First-principles data

crystal; system; theory; remark; q_O (IAO, ground state) [e]
a-HfO2/a-Al2O3 stack; "O atom (bonded to 3 Hf at 2.04 to 2.26 Å; 4.1 Å from the defect's centre; 4.2 Å into the amorphous HfO2 from the interface) at an O vacancy (charge +2; 0.5 Å into the amorphous HfO2 from the interface) in a stack"; hybrid DFT (HSE06); "one small model of the interface; includes a wider rearrangement of the stack; atoms move off their sites"; -0.78
Al2SiO5/GaN(0001) stack; "O atom (bonded to 1 Si at 1.66 Å and 1 Al at 1.70 Å with an angle of 148°; 3.3 Å from the defect's centre; 1.2 Å into the amorphous Al2SiO5 from the interface at the N face (000-1) of GaN) at an N dangling bond (backed by three Ga) with O in place of the N (charge 0; 1.2 Å into the GaN from the interface at the N face (000-1) of GaN) in a stack"; hybrid DFT (HSE06); one small model of the interface; -0.91
GeO2 on Ge(001) (model 2); "O atom (bonded to 2 Ge at 1.73 to 1.88 Å with an angle of 138°; 0.0 Å from the defect's centre; 4.4 Å into the amorphous GeO2 from the interface) at an O dangling bond (backed by one Ge) (charge -1; 4.4 Å into the amorphous GeO2 from the interface) in a stack"; hybrid DFT (HSE06); one small model of the interface; -0.86
a-HfO2/a-InGa3Zn2O8 stack; "O atom (bonded to 1 Ga at 1.86 Å, 1 Hf at 2.08 Å and 1 In at 2.12 Å; 2.1 Å from the defect's centre; 1.8 Å into the amorphous InGa3Zn2O8 from the interface) at a Ga vacancy with added 3 H (charge +3; spin moment 1 μB; 2.4 Å into the amorphous InGa3Zn2O8 from the interface) in a stack"; hybrid DFT (HSE06); "one small model of the interface; includes a wider rearrangement of the stack; an unsure alignment; atoms move off their sites"; -0.77
single-layer MoS2 with an amorphous HfO2 overlayer; "O atom (bonded to 2 Hf at 1.96 to 1.98 Å with an angle of 136°; 3.1 Å from the defect's centre; 2.1 Å into the amorphous HfO2 from the interface) at an O dangling bond (backed by three Hf) (charge -1; 2.0 Å into the amorphous HfO2 from the interface) in a stack"; HSE06 on HSE06+D3(BJ) geometries; one small model of the interface; -0.74
amorphous La2O3 on amorphous HfO2; "O atom (bonded to 3 La at 2.29 to 2.57 Å; 2.2 Å from the defect's centre; 5.2 Å into the amorphous La2O3 from the interface) at an O vacancy (charge +2; 3.5 Å into the amorphous La2O3 from the interface) in a stack"; hybrid DFT (HSE06); "one small model of the interface; includes a wider rearrangement of the stack"; -0.77
a-Al2O3/a-InGaZn4O7 stack; "O atom (bonded to 1 H at 0.96 Å and 3 In at 2.20 to 2.40 Å; bonded to the added H; 2.5 Å into the amorphous InGaZn4O7 from the interface) at interstitial H (charge +1; 2.1 Å into the amorphous InGaZn4O7 from the interface) in a stack"; hybrid DFT (HSE06); one small model of the interface; -0.76
SiO2 on 4H-SiC(11-20); "O atom (bonded to 2 Si at 1.64 to 1.65 Å with an angle of 139°; 2.1 Å from the defect's centre; 1.1 Å into the amorphous SiO2 from the interface) at a Si vacancy (charge -2; 0.7 Å into the 4H-SiC from the interface) in a stack"; hybrid DFT (HSE06); "one small model of the interface; atoms move off their sites; not converged with the cell's size"; -0.90
SiO2/Si(001) (biaxial strain: 1.5%, compressive); "O atom (bonded to 2 Si at 1.65 to 1.66 Å with an angle of 137°; 2.9 Å from the defect's centre; 0.4 Å into the Si from the interface) at a Si vacancy (charge +1; spin moment 1 μB; 2.1 Å into the Si from the interface) in a stack"; hybrid DFT (HSE06); one small model of the interface; -0.87
amorphous Al2O3 on (-201) β-Ga2O3; "O atom (bonded to 3 Ga at 1.87 to 1.99 Å; 2.9 Å from the defect's centre; 3.1 Å into the β-Ga2O3 from the interface) at an O vacancy (charge +2; 3.1 Å into the β-Ga2O3 from the interface) in a stack"; hybrid DFT (HSE06); "one small model of the interface; the glass has partly ordered"; -0.76
amorphous Al2O3 on amorphous SiO2; "O atom (bonded to 3 Al at 1.83 to 1.87 Å; 2.4 Å from the defect's centre; 4.7 Å into the amorphous Al2O3 from the interface) at an O vacancy (charge +2; 3.7 Å into the amorphous Al2O3 from the interface) in a stack"; hybrid DFT (HSE06); "one small model of the interface; includes a wider rearrangement of the stack"; -0.89
single-layer WSe2 with an amorphous HfO2 overlayer; "O atom (bonded to 3 Hf at 2.03 to 2.24 Å; 2.1 Å from the defect's centre; 1.3 Å into the amorphous HfO2 from the interface) at an O vacancy (charge 0; 1.5 Å into the amorphous HfO2 from the interface) in a stack"; HSE06 on HSE06+D3(BJ) geometries; one small model of the interface; -0.77